Simulation summary

We ran DFT-HSE06 on K₂HfCl₄Br₂ (I4/m) (keeping the Rb₂HfCl₄Br₂ lattice) and found that its theoretical E_gap is 5.04 eV.
When BeZn₄Se₂Te₃ (Cm) (under 3 GPa) is calculated with N12, the theoretical lowest direct bandgap is 1.449 eV.